Simulation summary

HSE06 on r2SCAN geometries predicts that an In atom (with a share of the trapped electrons; neighbours O at 2.17, 2.19, 2.26, 2.37 and 2.55 Å; nearest metal Ga at 2.79 Å; 3.07 Å from the defect) at interstitial H (charge -1; as a hydroxyl; nearest metals Ga at 2.6 Å, Zn at 2.6 Å, Zn at 2.8 Å, In at 2.9 Å and In at 3.1 Å) in amorphous InGaZnO4 (remark: such values missed their lab check, which had only other elements; a learned potential made the glass; metals trap two of the electrons, and in HSE06 such forms are almost never as stable as charge +1) has a quadrupole coupling C_Q of ¹¹⁵In of -240 MHz and a field-gradient asymmetry η of 0.87.